- CuInSe₂ (copper indium selenide) (I4̄2m): r2SCAN+rVV10 me* (DOS) 0.26 m_0, conduction band effective density of states Nc at 300 K 3.3e+18 per cm³, energy separation between the two lowest conduction bands 1.39 eV, hole mass 2.7 m_0, hole density-of-states effective mass 6.5 m_0, 300 K effective density of valence-band states NV 4.2e+20 per cm³; vs measured: CuInSe2 (chalcopyrite, I-42d): hole mass = 0.71 m_e (300 K)
- Cs₂Rb₃InBr₆ (cesium rubidium indium bromide) (C2/m): r2SCAN+rVV10 me* (DOS) 1.0 m_0, conduction band effective density of states Nc at 300 K 2.6e+19 per cm³, energy separation between the two lowest conduction bands 0.47 eV, hole mass 7.8 m_0, hole density-of-states effective mass 9.9 m_0, 300 K effective density of valence-band states NV 7.8e+20 per cm³